Computed values

When B occupying Si sites at the coincidence-lattice interface of tetragonal WSi2(110) against Ti-terminated TiN(111) (solute on an Si site 0.5 Å from the interface, one per 0.71 nm², 4:9 cell match, 0.2° rotation, TiN strain 1.2% and 0.4%) is calculated with DFT (r2SCAN) (remark: not checked against measurements; an idealized interface, with no sites tried inside the TiN), the segregation energy relative to a substitutional site in bulk WSi2 (negative = favorable segregation) is -0.44 eV. When substitutional Ti on W sites at the (114)[1-10] symmetric tilt grain boundary of C11b-WSi2 (replacing W at the most open boundary site, coverage of one solute atom per 0.82 nm²) is calculated with DFT (r2SCAN) (remark: not checked against measurements), the segregation energy relative to a substitutional site in bulk WSi2 (negative = favorable segregation) is -0.46 eV.